interstitial Cl in amorphous In-Ga-Zn oxide (In:Ga:Zn = 1:3:2), at a site where it rests at charge -1 as a chloride ion, with Cl bonded to Ga at 2.52 Å, Ga at 2.59 Å, Zn at 2.67 Å, Fermi level at the conduction band minimum, against ½Cl2 by hybrid DFT (HSE06) (remark: a learned potential made the glass; not checked against measurements; one site in one model) => defect formation energy, q = -1 -0.85 eV
N_O in low-density a-InGaZnO4 (4.75 g/cm³), n-type limit (EF at the CBM), chemical potentials set by ½N2 and ½O2, original first shell of the O site: Ga at 1.83 Å, In at 2.10 and 2.21 Å by DFT (r2SCAN) (remark: a learned potential made the glass; not checked against measurements, and a related check on crystals missed; one site in one model) => defect formation energy, q = +1 5.97 eV, defect formation energy, q = -1 4.28 eV
NH2NH on F-precovered Ru(0001) (9.8 F/nm²), cell cross-section 1.02 nm^2 by RPBE//rev-vdW-DF2 (remark: the same calculation in rev-vdW-DF2 missed its lab check on clean surfaces) => formation energy relative to NH3(g) and H2(g) 0.70 eV, change in E_ads with respect to the pristine surface (positive = less strongly bound) -0.38 eV
cyclo[C(CCH)CHCH(O)CHCHCH] adsorbed on Mo(111) by r2SCAN+rVV10//rev-vdW-DF2 (remark: the same calculation in rev-vdW-DF2 missed its lab check) => E_f [CH4(g)/H2O(g)/H2(g) reference] 7.42 eV
Cu(111) with adsorbed CCHCO by optB88-vdW//rev-vdW-DF2 (remark: the same calculation in rev-vdW-DF2 missed its lab check) => E_f [CH4(g)/H2O(g)/H2(g) reference] 6.01 eV
AlBrI adsorbed on an aluminum-terminated γ-TiAl(110) slab by optB88-vdW//rev-vdW-DF2 (remark: the same calculation in rev-vdW-DF2 missed its lab check) => formation energy taking Al(s), HBr(g), HI(g) and H2(g) as the reference states -3.79 eV
atomic C adsorbed on Rh(111) precovered with 5.0 CH3C per nm², 1.01 nm² cell by optB88-vdW//rev-vdW-DF2 (remark: the same calculation in rev-vdW-DF2 missed its lab check on clean surfaces) => formation energy relative to CH4(g) and H2(g) 1.61 eV, change in E_ads with respect to the pristine surface (positive = less strongly bound) 0.14 eV
interstitial Cl in amorphous Ga-Zn oxide (Ga:Zn = 1:2), at a site where it rests at charge -1 as a chloride ion, with Cl bonded to Ga at 2.44 Å, Zn at 2.77 Å, Fermi level at the conduction band minimum, against ½Cl2 by DD-PBE0 (remark: a learned potential made the glass; not checked against measurements; one site in one model) => defect formation energy, q = -1 -1.92 eV
cyclo[C(CH2CH3)(Si)CHCHCHCH] adsorbed on Ru/Si-terminated CsCl-type RuSi(110) by r2SCAN+rVV10//rev-vdW-DF2 (remark: the same calculation in rev-vdW-DF2 missed its lab check) => E_f [CH4(g)/SiH4(g)/H2(g) reference] 6.78 eV
Cp adsorbed on Ir(111) precovered with 5.8 O per nm², cell cross-section 1.03 nm^2 by optB88-vdW//rev-vdW-DF2 (remark: the same calculation in rev-vdW-DF2 missed its lab check on clean surfaces) => formation energy relative to CH4(g) and H2(g) 4.09 eV, change in E_ads with respect to the pristine surface (positive = less strongly bound) 0.29 eV
cyclo-[CCCHCHCHCH] on Al-terminated Al3Ti(110) by rev-vdW-DF2 (remark: this method missed its lab check) => formation energy relative to CH4(g) and H2(g) 6.84 eV
CH3CH adsorbed on Al/Sc-terminated Al3Sc(111) by optB88-vdW//rev-vdW-DF2 (remark: the same calculation in rev-vdW-DF2 missed its lab check) => formation energy relative to CH4(g) and H2(g) 1.00 eV
CHCHCHCCH* on Al-terminated RuAl(100) by r2SCAN+rVV10//rev-vdW-DF2 (remark: the same calculation in rev-vdW-DF2 missed its lab check) => formation energy relative to CH4(g) and H2(g) 6.96 eV
SiHCH3 adsorbed on Si-terminated C54-TiSi2(111) by optB88-vdW//rev-vdW-DF2 (remark: the same calculation in rev-vdW-DF2 missed its lab check) => E_f [CH4(g)/SiH4(g)/H2(g) reference] -0.11 eV
Ta(CH3O)3(NH3) adsorbed on the N-terminated (10-11) surface of ε-TaN by rev-vdW-DF2 (remark: this method missed its lab check) => reaction energy of formation from solid tantalum and the gases CH4, H2O, NH3 and H2 -2.82 eV
SiN adsorbed on Si-terminated CoSi2(111) by optB88-vdW//rev-vdW-DF2 (remark: the same calculation in rev-vdW-DF2 missed its lab check) => E_f [NH3(g)/SiH4(g)/H2(g) reference] 0.13 eV
SiOH adsorbed on Si-terminated tetragonal MoSi2(112) by r2SCAN+rVV10//rev-vdW-DF2 (remark: the same calculation in rev-vdW-DF2 missed its lab check; the surface itself rearranges) => E_f [H2O(g)/SiH4(g)/H2(g) reference] -1.05 eV
F on O's site in amorphous In2O3, at an O site originally bonded to In at 2.10 Å, In at 2.18 Å, In at 2.21 Å, In at 2.22 Å, Fermi level at the conduction band minimum, against ½F2 and ½O2 by hybrid DFT (HSE06) (remark: a learned potential made the glass; not checked against measurements; one site in one model) => defect formation energy, q = +1 -1.35 eV